{"formula": "V2Sn3Se10", "sg": "P-3m1, No. 164", "case": "at 8 GPa", "xc": "LDA", "net spin moment [Bohr magnetons per atom]": 0.1}
{"formula": "CaV4O10", "sg": "Pmm2, No. 25", "case": "spins ferromagnetic", "xc": "r²SCAN", "net spin moment [Bohr magnetons per atom]": 0.1}
{"formula": "Ti2RuNi2Pt5", "sg": "P4/mmm, No. 123", "xc": "r²SCAN", "net spin moment [Bohr magnetons per atom]": 0.3}
{"formula": "cubic CaRuO3", "sg": "Pm-3m", "xc": "HSE06", "net spin moment [Bohr magnetons per atom]": 0.4}